Computed values

Calculations on AgAuMgZn₂ (space group Cmcm) with r²SCAN yield a volumetric mass density of 8.76 g/cc.